DFT results

1. Pt2RhCo4Ni in P4/mmm: MACE-MPA-0 (machine-learned potential) second-order elastic constant C44 133.1 GPa, VRH Poisson's ratio 0.284, longitudinal wave speed c_L in a polycrystal 5.377 km/s, polycrystalline shear wave velocity 2.951 km/s, θ_D from elastic constants 418.7 K